Simulation summary

1. adsorbate-free TiN(100), ordered monolayer of the carboxylic acid C7H6O2 (R-COOH → RCOO* + ½ H2, R = phenyl): BEEF-vdW on rev-vdW-DF2 geometries (remark: this kind of calculation missed its lab check) surface coverage that minimizes the energy per molecule (out of 3.2, 3.74 and 4.48) 3.74 molecules/nm²
2. bare W(110) substrate, ordered monolayer of the alkyne C12H5F17 (R-C≡CH → RCC* + ½ H2, R = 1H,1H,2H,2H-perfluorodecyl): BEEF-vdW on rev-vdW-DF2 geometries (remark: this kind of calculation missed its lab check) surface coverage that minimizes the energy per molecule (out of 2.36, 2.83 and 3.54) 3.54 molecules/nm²
3. bare α-Al2O3(0001), ordered monolayer of the thiol C2H6S (R-SH → RS* + H*, R = ethyl, H* on a surface anion): optB88-vdW on rev-vdW-DF2 geometries (remark: this kind of calculation missed its lab check) surface coverage that minimizes the energy per molecule (out of 2.56, 3.41 and 5.11) 2.56 molecules/nm²
4. bare Cu(111) substrate, ordered monolayer of the thiol C8H18S (R-SH → RS* + ½ H2, R = octyl): rev-vdW-DF2 (remark: this kind of calculation missed its lab check; without the metal adatoms that real thiolates bind) surface coverage that minimizes the energy per molecule (out of 3.64, 4.55 and 5.21) 3.64 molecules/nm²
5. bare Mo(110) substrate, ordered monolayer of the phosphonic acid C18H39O3P (R-PO(OH)2 → RPO3H* + ½ H2, R = octadecyl): optB88-vdW on rev-vdW-DF2 geometries (remark: this kind of calculation missed its lab check) surface coverage that minimizes the energy per molecule (out of 3.58, 4.09 and 4.77) 4.77 molecules/nm²
6. bare Ag(111) substrate, ordered monolayer of the carboxylic acid C13H26O2 (R-COOH → RCOO* + ½ H2, R = dodecyl): BEEF-vdW on rev-vdW-DF2 geometries (remark: this kind of calculation missed its lab check) surface coverage that minimizes the energy per molecule (out of 3.97, 4.63 and 5.56) 3.97 molecules/nm²
7. α-quartz SiO2(0001) with 9.7 geminal silanols per nm², ordered monolayer of the aminosilane C12H29NSi (O-H* + R-SiMe2(NMe2) → O-SiMe2R* + HNMe2, R = octyl): r2SCAN+rVV10 on rev-vdW-DF2 geometries (remark: this kind of calculation missed its lab check) surface coverage that minimizes the energy per molecule (out of 1.95, 2.44 and 3.25) 1.95 molecules/nm²
8. bare Co(0001), ordered monolayer of the phosphonic acid C4H11O3P (R-PO(OH)2 → RPO3H* + ½ H2, R = butyl): r2SCAN+rVV10 on rev-vdW-DF2 geometries (remark: this kind of calculation missed its lab check) surface coverage that minimizes the energy per molecule (out of 3.17, 3.81 and 4.76) 4.76 molecules/nm²
9. clean monoclinic ZrO$_2$($\bar{1}$11), ordered monolayer of the carboxylic acid C19H38O2 (R-COOH → RCOO* + H*, R = octadecyl, H* on a surface anion): optB88-vdW on rev-vdW-DF2 geometries (remark: this kind of calculation missed its lab check) most favorable packing density by energy per molecule (2.25 or 4.51) 2.25 molecules/nm²
10. (0001)-oriented β-Si$_3$N$_4$ functionalized with OH (6.0 nm⁻²) and NH (6.0 nm⁻²), ordered monolayer of the silanetriol C12H28O3Si (O-H* + R-Si(OH)3 → O-Si(OH)2R* + H2O, R = dodecyl): rev-vdW-DF2 (remark: this kind of calculation missed its lab check; the silanes aren't cross-linked) most favorable packing density by energy per molecule (2 or 4) 2.00 molecules/nm²
11. anatase-type TiO$_2$ with a clean exposed (101) plane, ordered monolayer of the phosphonic acid C18H39O3P (R-PO(OH)2 → RPO3H* + H*, R = octadecyl, H* on a surface anion): rev-vdW-DF2 (remark: this kind of calculation missed its lab check; at one density or more, protons moved, so the layer isn't quite the equation's product) surface coverage that minimizes the energy per molecule (out of 2.58, 3.45 and 5.17) 2.58 molecules/nm²
12. adsorbate-free Cu$_2$O(111), ordered monolayer of the carboxylic acid C7H5F9O2 (R-COOH → RCOO* + H*, R = 1H,1H,2H,2H-perfluorohexyl, H* on a surface anion): optB88-vdW on rev-vdW-DF2 geometries (remark: this kind of calculation missed its lab check; a non-stoichiometric surface may be more stable; at one density or more, protons moved, so the layer isn't quite the equation's product; at one density or more, includes a rearrangement of the surface) surface coverage that minimizes the energy per molecule (out of 1.61, 2.15 and 3.23) 1.61 molecules/nm²
13. clean monoclinic WO$_3$(001), ordered monolayer of the carboxylic acid C12H24O3 (R-COOH → RCOO* + H*, R = 11-hydroxyundecyl, H* on a surface anion): BEEF-vdW on rev-vdW-DF2 geometries (remark: this kind of calculation missed its lab check; at one density or more, protons moved, so the layer isn't quite the equation's product) most favorable packing density by energy per molecule (1.84 or 3.69) 3.69 molecules/nm²
14. bare monoclinic HfO2(-111), ordered monolayer of the phosphonic acid C18H39O3P (R-PO(OH)2 → RPO3H* + H*, R = octadecyl, H* on a surface anion): rev-vdW-DF2 (remark: this kind of calculation missed its lab check; at one density or more, a proton has passed between the heads, so the equation gives their average form; at one density or more, protons moved, so the layer isn't quite the equation's product) most favorable packing density by energy per molecule (2.29 or 4.58) 2.29 molecules/nm²
15. Si(111), with one H on each top Si atom, ordered monolayer of the alkene C14H28 (Si-H* + R-CH=CH2 → Si-CH2CH2R*, R = dodecyl): rev-vdW-DF2 (remark: this kind of calculation missed its lab check) surface coverage that minimizes the energy per molecule (out of 3.13, 3.91 and 5.21) 3.91 molecules/nm²
16. bare rutile SnO2(110), ordered monolayer of the thiol C4H10S (R-SH → RS* + H*, R = butyl, H* on a surface anion): optB88-vdW on rev-vdW-DF2 geometries (remark: this kind of calculation missed its lab check; sensitive to the slab's thickness; at one density or more, the slab's gap closes, so charge may pass between its sides) surface coverage that minimizes the energy per molecule (out of 2.33, 3.11 and 4.66) 2.33 molecules/nm²
17. bare Rh(111), ordered monolayer of the thiol C12H26S (R-SH → RS* + ½ H2, R = dodecyl): r2SCAN+rVV10 on rev-vdW-DF2 geometries (remark: this kind of calculation missed its lab check) surface coverage that minimizes the energy per molecule (out of 4.02, 4.6 and 5.36) 4.02 molecules/nm²
18. bare Au(111), ordered monolayer of the thiol C8H18S (R-SH → RS* + ½ H2, R = octyl): optB88-vdW on rev-vdW-DF2 geometries (remark: this kind of calculation missed its lab check; without the metal adatoms that real thiolates bind; without the herringbone reconstruction) surface coverage that minimizes the energy per molecule (out of 3.92, 4.58 and 5.49) 4.58 molecules/nm²
19. bare Ir(111) substrate, ordered monolayer of the thiol C18H38S (R-SH → RS* + ½ H2, R = octadecyl): optB88-vdW on rev-vdW-DF2 geometries (remark: this kind of calculation missed its lab check) surface coverage that minimizes the energy per molecule (out of 3.93, 4.49 and 5.24) 3.93 molecules/nm²